Simulation summary

compound	symmetry	case	functional	remark	result
monoclinic hafnium oxide	-	Ni at the Hf position (NiHf), charge -1, spin 1/2, about C1 symmetry, nucleus: O with 2 Hf at 2.01 to 2.08 Å and 1 Ni at 2.14 Å, 2.14 Å from the atom with the most spin	r2SCAN on HSE06 geometries	the ground state is unsure; in a test radical the isotropic part was over 25% off the all-electron value	Fermi contact hyperfine coupling a_iso of ¹⁷O -61.3 MHz; ¹⁷O dipolar hyperfine coupling T (A∥ = a_iso + 2T) -13.8 MHz
alpha-Al2O3	R-3c	C on O's site, charge 0, spin 1, about C2 symmetry, nucleus: O with 4 Al at 1.86 to 1.95 Å, 2.91 Å from the atom with the most spin, mean of 2 alike	DD-PBE0 on HSE06 geometries	-	Fermi contact hyperfine coupling a_iso of ¹⁷O -2.97 MHz; ¹⁷O dipolar hyperfine coupling T (A∥ = a_iso + 2T) -1.28 MHz; ¹⁷O quadrupole coupling constant 2.36 MHz; integrated spin magnetization in the atom's Voronoi volume 0.012 electrons
InGaZnO4	P2/m	F on O's site next to N on O's site, Ga and Zn ordered in rows, charge +1, spin 1/2, on the O site with 2 Ga and 2 Zn at a mean 2.03 Å and the O site with 3 In and 1 Zn at a mean 2.12 Å, about Cs symmetry, nucleus: O with 2 Ga at 1.88 to 2.21 Å and 2 Zn at 1.96 to 1.98 Å, 2.79 Å from the atom with the most spin, mean of 2 alike	PBEsol on HSE06 geometries	-	Fermi contact hyperfine coupling a_iso of ¹⁷O -11.4 MHz; ¹⁷O dipolar hyperfine coupling T (A∥ = a_iso + 2T) -7.03 MHz; ¹⁷O quadrupole coupling constant 2.84 MHz; integrated spin magnetization in the atom's Voronoi volume 0.041 electrons
alpha-quartz silica	-	C–Cu defect pair (C(O)–Cu(i)), charge 0, spin 1/2, about C1 symmetry, nucleus: O with 2 Si at 1.60 to 1.63 Å, 2.77 Å from the atom with the most spin	HSE06 hybrid DFT	-	Fermi contact hyperfine coupling a_iso of ¹⁷O -16.5 MHz; ¹⁷O dipolar hyperfine coupling T (A∥ = a_iso + 2T) -3.70 MHz; ¹⁷O quadrupole coupling constant -5.03 MHz; quadrupole asymmetry parameter 0.21; integrated spin magnetization in the atom's Voronoi volume 0.024 electrons; s-orbital spin population in the atom's PAW sphere 0.002 electrons
monoclinic zirconia	-	Zr self-interstitial (Zr(i)), charge +3, spin 1/2, about C1 symmetry, nucleus: O with 4 Zr at 2.04 to 2.33 Å, 4.31 Å from the atom with the most spin	PBEsol on HSE06 geometries	-	Fermi contact hyperfine coupling a_iso of ¹⁷O -0.09 MHz; ¹⁷O dipolar hyperfine coupling T (A∥ = a_iso + 2T) -3.54 MHz; ¹⁷O quadrupole coupling constant 1.31 MHz; integrated spin magnetization in the atom's Voronoi volume 0.027 electrons
bixbyite indium oxide	-	Co at the In position (CoIn), charge 0, spin 2, on the In site with 6 O at a mean 2.18 Å, about S6 symmetry, nucleus: O with 1 Co at 2.06 Å and 3 In at 2.16 to 2.23 Å, 2.06 Å from the atom with the most spin, mean of 6 alike	PBEsol on HSE06 geometries	-	Fermi contact hyperfine coupling a_iso of ¹⁷O -11.9 MHz; ¹⁷O dipolar hyperfine coupling T (A∥ = a_iso + 2T) -3.73 MHz; integrated spin magnetization in the atom's Voronoi volume 0.133 electrons
ordered Hf0.5Zr0.5O2	Pc, No. 7	Ge at the Hf position (GeHf), polar orthorhombic phase, Hf and Zr in alternate (001) planes, charge -1, spin 1/2, about C1 symmetry, nucleus: O with 2 Zr at 2.12 to 2.19 Å, 1 Hf at 2.20 Å and 1 Ge at 2.31 Å, 2.31 Å from the atom with the most spin	PBEsol on HSE06 geometries	this charge is never the stable one	Fermi contact hyperfine coupling a_iso of ¹⁷O -66.4 MHz; ¹⁷O dipolar hyperfine coupling T (A∥ = a_iso + 2T) -12.6 MHz; ¹⁷O quadrupole coupling constant 1.12 MHz; integrated spin magnetization in the atom's Voronoi volume 0.093 electrons
cubic Y2O3	Ia-3	vacancy of O next to a vacancy of O, charge -1, spin 1/2, about C2 symmetry, nucleus: O with 4 Y at 2.24 to 2.29 Å, 4.29 Å from the atom with the most spin, mean of 2 alike	PBEsol on HSE06 geometries	-	Fermi contact hyperfine coupling a_iso of ¹⁷O -6.73 MHz; ¹⁷O dipolar hyperfine coupling T (A∥ = a_iso + 2T) -1.41 MHz; ¹⁷O quadrupole coupling constant -0.75 MHz; integrated spin magnetization in the atom's Voronoi volume 0.031 electrons
zinc oxide (ZnO)	-	Sn at the Zn position (SnZn), charge +1, spin 1/2, about C3v symmetry, nucleus: O with 4 Zn at 1.97 to 2.02 Å, 3.17 Å from the atom with the most spin	DD-PBE0 on HSE06 geometries	probably depends on the cell's size	Fermi contact hyperfine coupling a_iso of ¹⁷O -30.9 MHz; ¹⁷O dipolar hyperfine coupling T (A∥ = a_iso + 2T) -1.53 MHz; ¹⁷O quadrupole coupling constant 0.28 MHz; integrated spin magnetization in the atom's Voronoi volume 0.016 electrons
ZrSiO4	I41/amd	vacancy of Si, charge -1, spin 1/2, about C1 symmetry, nucleus: O with 1 O at 1.31 Å and 2 Zr at 2.20 to 2.32 Å, 1.31 Å from the atom with the most spin	r2SCAN on HSE06 geometries	the state is in doubt; in a test radical the isotropic part was over 25% off the all-electron value	Fermi contact hyperfine coupling a_iso of ¹⁷O -40.5 MHz; ¹⁷O dipolar hyperfine coupling T (A∥ = a_iso + 2T) -49.7 MHz
diamond cubic Si	Fd-3m	Pt on Si's site next to interstitial O, charge -1, spin 1/2, about Cs symmetry, nucleus: O with 2 Si at 1.61 to 1.63 Å, part of the defect, 3.02 Å from the atom with the most spin	r2SCAN on HSE06 geometries	sensitive to the k-mesh; in a test radical the isotropic part was over 25% off the all-electron value	Fermi contact hyperfine coupling a_iso of ¹⁷O 1.18 MHz; ¹⁷O dipolar hyperfine coupling T (A∥ = a_iso + 2T) -0.07 MHz
disilicon dinitride oxide (Si2N2O)	Cmc21, No. 36	O–vacancy defect pair (ON–VSi), charge 0, spin 1/2, about C1 symmetry, nucleus: O with 2 Si at 1.63 Å, part of the defect, 3.92 Å from the atom with the most spin	PBEsol on HSE06 geometries	-	Fermi contact hyperfine coupling a_iso of ¹⁷O -0.16 MHz; ¹⁷O dipolar hyperfine coupling T (A∥ = a_iso + 2T) -0.14 MHz; ¹⁷O quadrupole coupling constant -4.65 MHz; integrated spin magnetization in the atom's Voronoi volume 0.000 electrons
β-Ga2O3	C2/m	Mg on Ga's site next to interstitial H, charge +1, spin 1/2, on the Ga site with 6 O at a mean 2.00 Å, about C1 symmetry, nucleus: O with 3 Ga at 1.85 to 1.93 Å, 2.77 Å from the atom with the most spin	DD-PBE0 on HSE06 geometries	-	Fermi contact hyperfine coupling a_iso of ¹⁷O -4.48 MHz; ¹⁷O dipolar hyperfine coupling T (A∥ = a_iso + 2T) -5.22 MHz; ¹⁷O quadrupole coupling constant 6.69 MHz; integrated spin magnetization in the atom's Voronoi volume 0.027 electrons